First-principles data

crystal	symmetry	method	result
cubic LaY₃₁Ag₃₂	No. 229	r2SCAN	atomic volume 23.9 Å³ per atom
hexagonal BaPd₅	No. 191	r2SCAN	shear modulus G 42 GPa; elastic modulus 112 GPa
orthorhombic Zr₄GaC₂ (130) surface	No. 63	r2SCAN	WF 3.73 eV
orthorhombic Nb₃C	No. 59	r2SCAN	D_calc 7.89 g/cm3; energy relative to competing phases 80 meV atom⁻¹; atomization energy per atom 7.07 eV/atom; electronic DOS g(EF) 0.47 per eV per atom